[DFT-HSE06] Si dangling bond (backed by three O) with added F near the interface of SiO2 on Si(001) (model 3), in the amorphous SiO2, 3.6 Å away from interface 2 (remark: one site in one model; the site was built around H, so may be tight; a lower structure may be missing; not checked against measurements): binding energy (positive if bound) relative to interstitial F 5.2 Å into the amorphous SiO2 (Fermi level at the VBM of Si) = 4.44 eV, binding energy (positive if bound) relative to interstitial F 5.2 Å into the amorphous SiO2 (Fermi level at mid-gap of Si) = 3.96 eV, binding energy (positive if bound) relative to interstitial F 5.2 Å into the amorphous SiO2 (Fermi level at the CBM of Si) = 3.39 eV